r2SCAN gives the Sc2Ta3Hg2C4(0001) surface (R-3m, rhombohedral) a workfunction of 4.17 eV.